With r2SCAN+rVV10, we obtain for Ba2SnSbAs (space group P21/m) an E_f of -1.0 eV per atom.